Computed values

We ran r²SCAN on tetragonal Al2Re8RuSi3 (P4/mmm, no. 123) (spin polarisation off) and found that its volume is 14 Å³/atom.
We ran r²SCAN on LiBeB2N3 (Cm) and found that its volume is 10 Å³/atom.
When cubic Mo3Tc (Fm-3m, no. 225) is calculated with r²SCAN, the volume is 15 Å³/atom.
We ran r²SCAN on cubic AlP and found that its volume is 21 Å³/atom.